Simulation summary

Li2MgBr4 in I4/mmm by r²SCAN => electronic permittivity by r2SCAN 3.29
Hf2AlC in Cmcm by r²SCAN => magnetic moment 0.00 μB/atom
Zn2Ti3O8 in P3m1 by HSE => magnetic moment 0.00 μB/atom
Al2Si2O7 in P-1 by r²SCAN => volume 8.2 Å³/atom